DFT results

Crystal, Symmetry, System, Method, Remark, Formation energy [eV]
trigonal Ni2AgCuAl6, P3m1, "neutral Ni vacancy (VNi) (site 1 of 2), pure-element reservoirs, 40-atom supercell", GGA-PBEsol, -, 2.0
hexagonal Ti3IrRhIn3, P-6, "neutral Rh on the In site (RhIn), pure-element reservoirs, 24-atom supercell", TM, doubtful: it includes the strain energy of another functional's geometry, -0.1
trigonal InGa2Al5N8, P3m1, "neutral Ga on the In site (GaIn), pure-element reservoirs, 64-atom supercell", PBEsol+D3, doubtful: it includes the strain energy of another functional's geometry, -1.9
monoclinic Mo2Ir3Co3, Pm, "neutral Co on the Ir site (CoIr) (site 1 of 3), pure-element reservoirs, 32-atom supercell", r2SCAN+rVV10, doubtful: it includes the strain energy of another functional's geometry, 0.9
rhombohedral Y6ScGaN8, R-3m, "neutral Y self-interstitial (Y(i)), pure-element reservoirs, 48-atom supercell", optPBE-vdW, doubtful: it includes the strain energy of another functional's geometry, 6.6
orthorhombic WMoRuRh, Pmmm, "neutral Mo on the Rh site (MoRh), pure-element reservoirs, 32-atom supercell", SevenNet-0 (machine-learned potential), -, 0.8
tetragonal Zr3Au2Al, I4_1/amd, "neutral Zr on the Al site (ZrAl), pure-element reservoirs, 48-atom supercell", PET-OMAD-S (machine-learned potential), -, 1.3
monoclinic Ti5FeN6, C2/m, "neutral N vacancy (VN) (site 2 of 2), pure-element reservoirs, 36-atom supercell", GGA-PBEsol, not the ground state, 2.2